According to a photodiode's simulation (drift-diffusion, with G0W0's gap and AMSET on r²SCAN's bands), germanium(IV) selenide (GeSe2) in Fdd2 (wavelength: 470, thickness: 400, diameter: 20, bias: 0.8, gap: G0W0, bands: semilocal) has a quantum efficiency at a wavelength of 470 nm of 0.00 % and a product of 3 dB bandwidth and QE of 0.00 GHz.

At the a photodiode's simulation (drift-diffusion from r²SCAN+rVV10 and HSE06, with an input set by hand) level, the sodium mercury tin selenide Na2HgSnSe4 in I-4 (wavelength: 470, thickness: 500, diameter: 20, bias: 1.2, gap: HSE06, bands: semilocal, electron mobility: 150) (remark: with an input set by hand) shows a quantum efficiency at a wavelength of 470 nm of 98 % and a photodiode saturation current density of 4376.1 A/cm².